Calculated properties

r2SCAN gives Ho5Ni2In4 (Pbam) a mean Bader basin volume (Ho) of 18.0 Å³, a mean Bader basin volume (Ni) of 20.6 Å³ and a mean Bader basin volume (In) of 29.8 Å³.
r2SCAN predicts that Sr8CuGa2 (C2/m) has a mean Bader basin volume (Sr) of 28.8 Å³, a mean Bader basin volume (Cu) of 63.3 Å³ and a mean Bader basin volume (Ga) of 63.0 Å³.
r2SCAN+rVV10 predicts that AlGeSe3 (P-31m, No. 162) has a mean Bader basin volume (Al) of 6.1 Å³, a mean Bader basin volume (Ge) of 16.3 Å³ and a mean Bader basin volume (Se) of 31.7 Å³.
r2SCAN predicts that K3Na2IrO6 (C2/m, No. 12) has a mean Bader basin volume (K) of 17.8 Å³, a mean Bader basin volume (Na) of 8.3 Å³, a mean Bader basin volume (Ir) of 10.4 Å³ and a mean Bader basin volume (O) of 15.2 Å³.
r2SCAN gives VPtGe (P21/m) a mean Bader basin volume (V) of 10.6 Å³, a mean Bader basin volume (Pt) of 19.6 Å³ and a mean Bader basin volume (Ge) of 14.2 Å³.
r2SCAN gives L10 MnIr a mean Bader basin volume (Mn) of 9.6 Å³ and a mean Bader basin volume (Ir) of 17.5 Å³.
r2SCAN predicts that CaMg3O4 (Pmmm) has a mean Bader basin volume (Ca) of 10.2 Å³, a mean Bader basin volume (Mg) of 4.8 Å³ and a mean Bader basin volume (O) of 14.9 Å³.
r2SCAN+rVV10 gives AuSbTe2 (R-3m, No. 166) a mean Bader basin volume (Au) of 23.5 Å³, a mean Bader basin volume (Sb) of 26.3 Å³ and a mean Bader basin volume (Te) of 28.8 Å³.
r2SCAN predicts that Mg7InSn2 (I4/mmm, No. 139) has a mean Bader basin volume (Mg) of 9.2 Å³, a mean Bader basin volume (In) of 58.6 Å³ and a mean Bader basin volume (Sn) of 60.3 Å³.
r2SCAN gives MgAuZn11 (C2/m, No. 12) a mean Bader basin volume (Mg) of 7.3 Å³, a mean Bader basin volume (Au) of 22.9 Å³ and a mean Bader basin volume (Zn) of 15.5 Å³.
r2SCAN gives Ba2Pt5P (I4mm, No. 107) a mean Bader basin volume (Ba) of 24.4 Å³, a mean Bader basin volume (Pt) of 23.3 Å³ and a mean Bader basin volume (P) of 13.3 Å³.
r2SCAN+rVV10 predicts that Cs2ReO3Cl3 (Pnma) has a mean Bader basin volume (Cs) of 35.5 Å³, a mean Bader basin volume (Re) of 10.3 Å³, a mean Bader basin volume (O) of 16.8 Å³ and a mean Bader basin volume (Cl) of 30.8 Å³.
r2SCAN+rVV10 predicts that C12H15NO5S (P21) has a mean Bader basin volume (C) of 9.3 Å³, a mean Bader basin volume (H) of 6.0 Å³, a mean Bader basin volume (O) of 16.2 Å³, a mean Bader basin volume (N) of 13.8 Å³ and a mean Bader basin volume (S) of 5.4 Å³.
r2SCAN gives Mg4RuIrSn2 (P-6m2, No. 187) a mean Bader basin volume (Mg) of 6.7 Å³, a mean Bader basin volume (Ru) of 36.0 Å³, a mean Bader basin volume (Ir) of 37.6 Å³ and a mean Bader basin volume (Sn) of 26.7 Å³.
r2SCAN+rVV10 gives Ca12Bi4N3Se (Im-3m, No. 229) a mean Bader basin volume (Ca) of 15.0 Å³, a mean Bader basin volume (Bi) of 57.3 Å³, a mean Bader basin volume (N) of 20.4 Å³ and a mean Bader basin volume (Se) of 32.4 Å³.
r2SCAN predicts that quaternary Heusler MnFeCoGe has a mean Bader basin volume (Mn) of 10.0 Å³, a mean Bader basin volume (Fe) of 11.2 Å³, a mean Bader basin volume (Co) of 11.2 Å³ and a mean Bader basin volume (Ge) of 13.2 Å³.
r2SCAN gives Pd8CuAg2 (C2/m, No. 12) a mean Bader basin volume (Pd) of 15.5 Å³, a mean Bader basin volume (Cu) of 11.3 Å³ and a mean Bader basin volume (Ag) of 15.1 Å³.
r2SCAN+rVV10 predicts that In2Te3 (Imm2, No. 44) has a mean Bader basin volume (In) of 24.6 Å³ and a mean Bader basin volume (Te) of 43.6 Å³.
r2SCAN gives YMgNi2In4 (Amm2, No. 38) a mean Bader basin volume (Y) of 16.5 Å³, a mean Bader basin volume (Mg) of 7.6 Å³, a mean Bader basin volume (Ni) of 18.9 Å³ and a mean Bader basin volume (In) of 24.3 Å³.
r2SCAN predicts that double perovskite Ba2ErNbO6 has a mean Bader basin volume (Ba) of 22.8 Å³, a mean Bader basin volume (Er) of 12.1 Å³, a mean Bader basin volume (Nb) of 8.7 Å³ and a mean Bader basin volume (O) of 13.8 Å³.
r2SCAN+rVV10 predicts that YPoI (Pmmn, No. 59) has a mean Bader basin volume (Y) of 16.7 Å³, a mean Bader basin volume (Po) of 49.5 Å³ and a mean Bader basin volume (I) of 51.0 Å³.
r2SCAN predicts that MgCdZn2S4 (I-42m, No. 121) has a mean Bader basin volume (Mg) of 6.3 Å³, a mean Bader basin volume (Cd) of 20.1 Å³, a mean Bader basin volume (Zn) of 13.5 Å³ and a mean Bader basin volume (S) of 30.0 Å³.
r2SCAN gives Cu2ZrSe2S (C2/m, No. 12) a mean Bader basin volume (Cu) of 13.7 Å³, a mean Bader basin volume (Zr) of 13.3 Å³, a mean Bader basin volume (Se) of 29.0 Å³ and a mean Bader basin volume (S) of 26.2 Å³.
r2SCAN predicts that Sr2AgSi3 (Fmmm, No. 69) has a mean Bader basin volume (Sr) of 19.6 Å³, a mean Bader basin volume (Ag) of 26.4 Å³ and a mean Bader basin volume (Si) of 25.9 Å³.
r2SCAN gives WMo5 (C2/m, No. 12) a mean Bader basin volume (W) of 16.8 Å³ and a mean Bader basin volume (Mo) of 15.5 Å³.
r2SCAN+rVV10 predicts that RbNaAgAs (P21/m, No. 11) has a mean Bader basin volume (Rb) of 27.9 Å³, a mean Bader basin volume (Na) of 11.4 Å³, a mean Bader basin volume (Ag) of 27.0 Å³ and a mean Bader basin volume (As) of 43.2 Å³.
r2SCAN predicts that FePt6Au (P4/mmm, No. 123) has a mean Bader basin volume (Fe) of 9.3 Å³, a mean Bader basin volume (Pt) of 16.1 Å³ and a mean Bader basin volume (Au) of 15.7 Å³.
r2SCAN gives CuNiSe2 (P-1, No. 2) a mean Bader basin volume (Cu) of 12.2 Å³, a mean Bader basin volume (Ni) of 11.6 Å³ and a mean Bader basin volume (Se) of 21.4 Å³.
r2SCAN predicts that Pd5SiSb (P4/mmm, No. 123) has a mean Bader basin volume (Pd) of 16.6 Å³, a mean Bader basin volume (Si) of 10.0 Å³ and a mean Bader basin volume (Sb) of 17.7 Å³.
r2SCAN+rVV10 gives La6Sb5Te (C2/m, No. 12) a mean Bader basin volume (La) of 24.5 Å³, a mean Bader basin volume (Sb) of 44.9 Å³ and a mean Bader basin volume (Te) of 43.8 Å³.
r2SCAN gives TbN (Fm-3m, No. 225) a mean Bader basin volume (Tb) of 14.5 Å³ and a mean Bader basin volume (N) of 15.4 Å³.
r2SCAN gives MgHf3P4 (P2/c, No. 13) a mean Bader basin volume (Mg) of 5.5 Å³, a mean Bader basin volume (Hf) of 13.2 Å³ and a mean Bader basin volume (P) of 24.9 Å³.